{"formula": "NbPS", "sg": "Immm", "observed": "density 5.29 g/cm³ (powder)", "xc": "DFT-r2SCAN", "ρ_calc [g cm⁻³]": 5.28, "energy above the lowest-energy combination of other phases [meV/atom]": 42, "cohesive energy (E_coh) [eV per atom]": 5.22, "DOS at EF [per eV per atom]": 0.46}